Calculated properties

Compound, Space group, Case, Theory, N(E) within ~0.4 eV of E_F [states/eV per atom]
PtCu2Al, C2/m, -, HSE06, 0.236
Sr₂Rh₄InAs₃, C222, "Ru on the Rh site (site 2 of 3), 1 in 12", r2SCAN, 0.534
Mg₄IrZn, I4/mcm, -, HSE06, 0.353
Mo₃Cr₂N₅, P-6m2, -, MS-PBEl, 0.697